{"formula": "BaCu₂Si₂Sr", "sg": "P-3m1", "xc": "r2SCAN", "density of states within about 0.2 eV of the Fermi level [states/eV per atom]": 0.654}
{"formula": "Ca₃Ga₃GePd₂", "sg": "P-62m", "xc": "r2SCAN+SOC", "remark": "doubtful: it includes the strain energy of another functional's geometry", "formation energy [eV per atom]": -0.63}
{"formula": "Al₅As₇In₃P", "sg": "Cm", "case": "Ge replacing Al (GeAl) (site 2 of 5), 1 in 15", "xc": "LDA", "remark": "doubtful: it includes the strain energy of another functional's geometry", "substitution energy [eV]": 1.54}
{"formula": "CoIrRu₂", "sg": "P-6m2", "case": "(11-20) slab, 6.7 Å film", "xc": "PBEsol", "work function [eV]": 4.65}
{"formula": "GeO2", "sg": "Pnma", "case": "(100) surface, 9.7 Å film", "xc": "HSE06", "ionization energy [eV]": 8.16}
{"formula": "CdSe₂Te₃Zn₄", "sg": "R3m", "case": "(11-20) slab, 6.3 Å film", "xc": "LDA", "ionization energy [eV]": 5.56}
{"formula": "MgLaRu", "sg": "P-62m", "case": "(10-10) surface, 12.5 Å film", "xc": "MGGAC", "density of states within about 0.2 eV of the Fermi level [states/eV per atom]": 0.516}
{"formula": "AgAl₄Ge₂Y", "sg": "R-3m", "case": "(11-20) slab, 10.5 Å film", "xc": "HSE06", "remark": "doubtful: it includes the strain energy of another functional's geometry", "surface energy [J/m²]": 1.04}